Simulation summary

r2SCAN+U run on Th2S3-type dititanium trioxide, (001) surface, top layer TiO, then O finished: surface energy = 2.02 J/m2
DFT-r2SCAN run on monoclinic SnIn₄Co₂Zr₄ [P2/m], (100) surface, top layer a half layer of Sn, then In finished: surface energy = 1.18 J/m2
r2SCAN+U run on tetragonal VMg₄O₅ [I4/m], (310) surface, top layer VMg4O5, then VMg4O5 finished: surface energy = 1.15 J/m2
DFT-r2SCAN run on Heusler SnPd₂Dy, (111) surface, top layer a half layer of Dy, then Pd finished: surface energy = 1.33 J/m2